| Crystal | Space group | Case | Functional | Remark | Ionization energy [eV] | measured |
|---|---|---|---|---|---|---|
| TiSiC2 (11-20) | P63mc | t_film = 4.8 Å | PBE | - | 4.18 | - |
| BaHfN2 (11-20) | R3m | t_film = 7.3 Å | HSE06 | - | 3.44 | - |
| ordered Si0.5Ge0.5 (001) | C2/c | H-capped slab of thickness 4.8 Å | r²SCAN | - | 5.07 | - |
| ordered In0.5Ga0.5As0.5P0.5 (010) | Pmc21 | t_film = 7.2 Å | AM05 | - | 4.82 | - |
| TlInS2-II | R-3m | (11-20) surface, 3.8 Å film | PBEsol | - | 5.83 | - |
| tin disulfide (SnS2) | I-42d | (110) face, t_film = 8.7 Å | PBE | - | 6.57 | SnS2 (P-3m1): ionisation energy 6.54 eV |
| Ga2Al3As5 | Cm | (11-20) surface, 6.0 Å film | HSE06 | - | 5.68 | - |
| cassiterite (tin dioxide) | - | (001) face, t_film = 6.4 Å | PBE+D3(BJ) | - | 6.84 | SnO2 (P42/mnm): ionisation energy 8.6 eV |
| ZrSnS4 | C2/m | two-dimensional crystal, 1-layer | LDA | - | 6.53 | - |
| InGaN2 | - | (010) film, about 12 Å thick (on the ordered crystal's own axes) | LDA | - | 5.49 | - |
| magnesium zirconate (MgZrO3) | R3c | (11-20) face, t_film = 8.0 Å | HSE06@PBE | - | 7.79 | - |
| InGaAlN3 (001) | P21 | t_film = 9.8 Å | PBEsol+D3 | - | 6.17 | - |
| ordered InSbTe2.5Se0.5 | - | two-dimensional crystal | PBEsol | doubtful | 4.85 | - |
| Cd5S3Se2 | I-4m2 | (100) surface, 6.3 Å film | r²SCAN | - | 5.92 | - |
| ordered NiCl1.5Br0.5 | C2/m | two-dimensional crystal, 1-layer | PBE | - | 6.44 | - |
| InGaSe2 | P63mc | sheet, 4 layers | r2SCAN+rVV10 | doubtful | 5.17 | - |
| barium orthotitanate (Ba2TiO4) | I4/mmm | (001) face, t_film = 6.7 Å | PBEsol | - | 3.36 | - |
| BeHgZnTe3 (010) | Cm | t_film = 6.4 Å | r²SCAN | - | 5.44 | - |
| PbZnSSe | P63mc | (10-10) surface, 3.4 Å film | HSE06@PBE | - | 5.77 | - |
| 1T-SnSe2 | P-3m1 | sheet, 2 layers | LDA | - | 6.14 | - |
| ZrSnSSe3 | Cm | two-dimensional crystal, 1-layer | LDA | - | 6.18 | - |
| InAlO3 (10-10) | P63/mmc | t_film = 8.5 Å | PBE+D3 | - | 5.70 | - |
| GST124 (GeSb2Te4) | R3m | two-dimensional crystal, 2-layer | r2SCAN+rVV10 | doubtful | 4.22 | - |
| InGa3P4 | P3m1 | (11-20) surface, 9.9 Å film | PBE | - | 5.37 | - |